DFT results

Compound  Symmetry  System  Method  Result
(COS)(CO2)7  P1  N_O center  the study of a defect (r2SCAN+rVV10, along one configuration coordinate)  acceptor emission bandwidth at RT 0.57 eV; Huang-Rhys factor of the defect 2.2
Ta2MoO6  P-31m  -  r2SCAN+U  magnetization M 0.00 Bohr magnetons per atom